DFT results

orthorhombic CrAs, (010) slab, 7.2 Å film by PBEsol -> work function 4.8 eV